Simulation summary

r²SCAN gives Sc$_{4}$SnBiN [Cmcm] a g(E$_{F}$) of 0.47 per eV per atom.
r²SCAN gives CaZnHf$_{2}$N$_{4}$ [Cmcm] a mean Bader atomic volume of calcium of 12.2 Å3, a mean Bader atomic volume of zinc of 9.4 Å3, a mean Bader atomic volume of hafnium of 10.7 Å3 and a mean Bader atomic volume of nitrogen of 14.3 Å3.
r²SCAN predicts that BaCo$_{4}$B$_{4}$ [P4$_{2}$/n] has a mean atoms-in-molecules (AIM) charge on Ba of 1.19 e, a mean atoms-in-molecules (AIM) charge on Co of 0.08 e and a mean atoms-in-molecules (AIM) charge on B of -0.38 e.
r²SCAN gives Ca$_{2}$Ir$_{4}$ZnP$_{3}$ [P$\bar{4}$m2] a Ca 3d contribution to N(E$_{F}$) in states per eV per Ca atom of 0.21, an Ir 5d contribution to N(E$_{F}$) in states per eV per Ir atom of 0.31, a Zn 3d contribution to N(E$_{F}$) in states per eV per Zn atom of 0.013 and a P 3p contribution to N(E$_{F}$) in states per eV per P atom of 0.25.
HSE06 predicts that tin difluoride [C2/m] has a calculated direct band gap of 4.38 eV, a calculated band gap including spin-orbit coupling of 4.14 eV and a calculated minimum direct band gap with spin-orbit coupling of 4.35 eV.
r²SCAN predicts that RhRuTaO$_{6}$ [P4$_{2}$nm] has a bulk elastic modulus of 258 GPa.
r²SCAN gives MoNi$_{9}$Zn$_{2}$ [P4/mmm] a Mo 4d orbital occupancy per atom of 5.4, an occupied Mo 4d band centre relative to E$_{F}$ of -3.75 eV, a Ni 3d orbital occupancy per atom of 8.9, an occupied Ni 3d band centre relative to E$_{F}$ of -2.07 eV, a Zn 3d orbital occupancy per atom of 10 and an occupied Zn 3d band centre relative to E$_{F}$ of -7.28 eV.
r2SCAN shifted to the HSE06 gap gives MgAgAs-type TiPtGe a static refractive index n(0) of 3.93, an optical dielectric constant of 15.4, an index of refraction at 589 nm of 4.83, a photon energy hν at the 1 per micron onset of direct absorption of 2.57 eV, a calculated energy difference ΔE (absorption onset minus band gap) of 0.93 eV and a photon energy hν at the 10 per micron onset of direct absorption of 2.66 eV.
r²SCAN predicts that Fe2HoB2 [#139] has a Ho 5d orbital occupancy per atom of 2.2, an occupied Ho 5d band centre relative to E$_{F}$ of -3.49 eV, a Fe 3d orbital occupancy per atom of 6.7, an occupied Fe 3d band centre relative to E$_{F}$ of -2.68 eV, a B 2p orbital occupancy per atom of 2.6 and an occupied B 2p band centre relative to E$_{F}$ of -3.18 eV.
r²SCAN gives La$_{3}$BiO$_{4}$Cl$_{4}$ [Amm2] an effective mass of electrons of 1.80 m₀.
r²SCAN gives CeAcPa2O8 [I-4m2] a local magnetic moment on Ce of 0.82 μ_B.
r²SCAN predicts that Ca2VPt3Si4 [P-4m2] has a bulk elastic modulus of 128 GPa.
r2SCAN+U gives BeVSi$_{2}$O$_{6}$ [C2/c] an E$_{form}$ of -2.89 eV/atom.
r2SCAN+SOC gives TlNbOCl$_{4}$ [Pbca] a spin splitting of the valence band of 0.00 meV, a valence-band spin-splitting strength α$_{v}$ of 0.00 eV Å, a conduction band spin-splitting energy of 0.00 meV and a linear spin-splitting coefficient of the conduction band of 0.00 eV Å.
r²SCAN predicts that Mg$_{5}$Al$_{2}$ [Ibam] has an Al-site V$_{zz}$ of -0.54 ×10²¹ V/m², an EFG asymmetry (Al) of 0.07, a magnitude of C$_{Q}$(Al) of 1.90 MHz and a highest pure quadrupole resonance frequency of aluminum of 0.569 MHz.
r²SCAN gives Mn$_{2}$Pd$_{3}$Al [P2/m] a normalized volume derivative of the magnetic moment, (V/M)(dM/dV) of 0.45 and a modulus of hydrostatic compression of 143 GPa.
r²SCAN predicts that Cs3GaSn4 [Pmmn] has a Cs 5p orbital occupancy per atom of 5.9, an occupied Cs 5p band centre relative to E$_{F}$ of -10.34 eV, a Ga 4s orbital occupancy per atom of 1.2, an occupied Ga 4s band centre relative to E$_{F}$ of -6.46 eV, a Ga 4p orbital occupancy per atom of 2.3 and an occupied Ga 4p band centre relative to E$_{F}$ of -3.09 eV.
r²SCAN predicts that La$_{12}$Rh$_{2}$Ir$_{5}$ [C2/m] has an Ir 5d orbital occupancy per atom of 8.0 and an occupied Ir 5d band centre relative to E$_{F}$ of -2.62 eV.
r²SCAN gives CaMg$_{3}$In$_{2}$ [C2/m] an In 5s orbital occupancy per atom of 1.6, an occupied In 5s band centre relative to E$_{F}$ of -5.53 eV, an In 5p orbital occupancy per atom of 3.4 and an occupied In 5p band centre relative to E$_{F}$ of -1.96 eV.
HSE06 predicts that NaPuBr4 [C2/m] has a calculated E$_{g}$ of 3.41 eV.
r²SCAN gives ScNiPt2 [P4/mmm] an abs. cross section per particle volume (small sphere in water, 400–700 nm) of 8.7 μm²/μm³ and an abs. cross section per particle volume (small sphere in water, 700–1350 nm) of 3.2 μm²/μm³.
HSE06 predicts that InAlVCl$_{6}$ [P$\bar{3}$1c] has a calculated E$_{g}$ of 3.73 eV.
r²SCAN predicts that Ba2AgGa4Al3 [P-4m2] has a NN Ga–Al separation of 2.67 angstrom, a NN Ag–Ga separation of 2.69 angstrom and a NN Ba–Al separation of 3.48 angstrom.
r²SCAN gives Ba3Pd7Ga2 [R-3m] a reflectance at a wavelength of 450 nm of 50 %, a reflectance at a wavelength of 550 nm of 49 %, a reflectance at a wavelength of 633 nm of 50 % and a reflectance at a wavelength of 650 nm of 50 %.
r2SCAN+rVV10 shifted to the HSE06 gap gives SrGe$_{3}$Se$_{4}$ [Pm] a static refractive index n(0) of 3.49, an optical dielectric constant of 12.2, an index of refraction at 589 nm of 4.09, an optical anisotropy Δn in the long-wavelength limit of 0.495, an optical anisotropy Δn (589 nm) of 0.961 and a photon energy hν at the 1 per micron onset of direct absorption of 0.94 eV.
r²SCAN gives MnNi12In3 [P4/mmm] an E$_{form}$ of -0.07 eV/atom.
r2SCAN+rVV10 predicts that Ca$_{2}$LaUS$_{6}$ [R3] has an effective mass of conduction electrons within the a–b plane of 10 m₀.
r²SCAN predicts that LiSr$_{2}$ScB$_{4}$O$_{10}$ [P2$_{1}$/c] has an effective mass of electrons of 8.40 m₀.
r²SCAN predicts that ScMg$_{4}$Pt$_{15}$ [P4/mmm] has a g(E$_{F}$) of 0.87 per eV per atom.
r2SCAN+U predicts that UTl3F7 [#8] has a density of states effective mass for electrons of 22 m₀, an effective density of states in the conduction band at 300 K of 2.6e+21 cm⁻³, an energy offset of the next same-spin conduction band of 0.06 eV, a separation between the spin-up and spin-down conduction band minima of 0.36 eV, a m$_{dh}$* of 15 m₀ and an effective density of states in the valence band at 300 K of 1.4e+21 cm⁻³.
HSE06 predicts that Li$_{2}$CuSiO$_{4}$ [I$\bar{4}$2m] has a largest unsigned sphere-projected magnetic moment among copper sites of 0.76 μ_B.
r²SCAN predicts that TaRhAl$_{2}$ [P4/mmm] has a Ta 5d orbital occupancy per atom of 4.2, an occupied Ta 5d band centre relative to E$_{F}$ of -2.45 eV, a Rh 4d orbital occupancy per atom of 8.5, an occupied Rh 4d band centre relative to E$_{F}$ of -3.42 eV, an Al 3p orbital occupancy per atom of 2.1 and an occupied Al 3p band centre relative to E$_{F}$ of -4.17 eV.